DFT results

formula  space group  case  method  remark  result
MgRuB4  Pbam  -  Meep, on r²SCAN  -  wire-grid extinction ratio at 248 nm 34.7 dB; wire-grid transmittance at 248 nm 44 %
Tc₃H  R3̄c  -  Meep, on r²SCAN  -  wire-grid extinction ratio at 248 nm 30.2 dB; wire-grid transmittance at 248 nm 65 %
MgNa₂GeTe₄  I4̄  -  Meep, on r²SCAN+rVV10 with the gap of HSE06  -  wire-grid extinction ratio at 248 nm 48.5 dB; wire-grid transmittance at 248 nm 42 %
Ti₂HfZn₃N₆  P3m1  gap: HSE06, wavelength: 248, period: 100, width: 30, height: 150  Meep, on PBEsol with the gap of HSE06  -  wire-grid extinction ratio at 248 nm 45.3 dB; wire-grid transmittance at 248 nm 39 %
Sn₄O₂IBrF₂  Pmna  gap: HSE06, wavelength: 248, period: 100, width: 30, height: 150  Meep, on r²SCAN with the gap of HSE06  -  wire-grid extinction ratio at 248 nm 48.8 dB; wire-grid transmittance at 248 nm 39 %
Zr4N4SeBr2  R-3m  -  Meep, on r²SCAN+D4 with the gap of HSE06  -  wire-grid extinction ratio at 248 nm 34.8 dB; wire-grid transmittance at 248 nm 34 %
NiPtO3  R-3  -  Meep, on r²SCAN+U with the gap of HSE06  -  wire-grid extinction ratio at 248 nm 35.0 dB; wire-grid transmittance at 248 nm 39 %
Cd₂AgTe₂I  Cmc2₁  -  Meep, on r²SCAN with the gap of HSE06  -  wire-grid extinction ratio at 248 nm 31.4 dB; wire-grid transmittance at 248 nm 45 %
Bi₂Cd  Pnnm  -  Meep, on r²SCAN+rVV10  -  wire-grid extinction ratio at 248 nm 19.7 dB; wire-grid transmittance at 248 nm 49 %
Au₂HfSc  Fm3̄m  gap: HSE06, wavelength: 248, period: 100, width: 30, height: 150  Meep, on r²SCAN  -  wire-grid extinction ratio at 248 nm 38.5 dB; wire-grid transmittance at 248 nm 43 %
MgTe  F4̄3m  -  Meep, on r²SCAN+rVV10 with the gap of HSE06  -  wire-grid extinction ratio at 248 nm 56.6 dB; wire-grid transmittance at 248 nm 25 %
La6Ni3Pd3P16S  P-43n  gap: HSE06, wavelength: 248, period: 100, width: 30, height: 150  Meep, on r²SCAN  -  wire-grid extinction ratio at 248 nm 33.7 dB; wire-grid transmittance at 248 nm 44 %
AlCo₂Si  Fm3̄m  gap: HSE06, wavelength: 248, period: 100, width: 30, height: 150  an index that was given by hand  with an index that was given by hand  wire-grid extinction ratio at 248 nm 60.2 dB; wire-grid transmittance at 248 nm 41 %; film's refractive index n at 248 nm 2.75; film's extinction coefficient k at 248 nm 1.58
Pt₂PdNi₃O₉  P3̄  -  Meep, on r²SCAN+U with the gap of HSE06  -  wire-grid extinction ratio at 248 nm 45.0 dB
monoclinic Cu2SiS3  Cc  -  Meep, on r²SCAN with the gap of HSE06  -  wire-grid extinction ratio at 248 nm 49.5 dB; wire-grid transmittance at 248 nm 40 %
InKTe₂  I4/mcm  -  Meep, on r²SCAN+rVV10 with the gap of HSE06  -  wire-grid extinction ratio at 248 nm 44.9 dB; wire-grid transmittance at 248 nm 39 %
ZnHg₂Te₃  Imm2  gap: HSE06, wavelength: 248, period: 100, width: 30, height: 150  an index that was given by hand  with an index that was given by hand  wire-grid extinction ratio at 248 nm 52.0 dB; wire-grid transmittance at 248 nm 41 %; film's refractive index n at 248 nm 2.76; film's extinction coefficient k at 248 nm 1.68
Sn2OIF  P21/m  -  Meep, on r²SCAN with the gap of HSE06  -  wire-grid extinction ratio at 248 nm 42.6 dB; wire-grid transmittance at 248 nm 42 %
OsRuReB₆  Amm2  -  Meep, on r²SCAN  -  wire-grid extinction ratio at 248 nm 40.0 dB; wire-grid transmittance at 248 nm 41 %
Hf₄AsN₄Br₂  R3̄m  -  Meep, on r²SCAN+D4  -  wire-grid extinction ratio at 248 nm 48.9 dB; wire-grid transmittance at 248 nm 40 %
Sc₂CO  R3̄m  -  Meep, on r²SCAN  -  wire-grid extinction ratio at 248 nm 37.1 dB; wire-grid transmittance at 248 nm 43 %
chalcopyrite AlLiTe₂  -  -  Meep, on r²SCAN+rVV10 with the gap of HSE06  -  wire-grid extinction ratio at 248 nm 44.8 dB; wire-grid transmittance at 248 nm 32 %
Au₄ZrHf  P4/mmm  -  Meep, on r²SCAN  -  wire-grid extinction ratio at 248 nm 39.1 dB; wire-grid transmittance at 248 nm 42 %
Pd₃Hf₄Se  Amm2  -  Meep, on r²SCAN  -  wire-grid extinction ratio at 248 nm 32.0 dB; wire-grid transmittance at 248 nm 45 %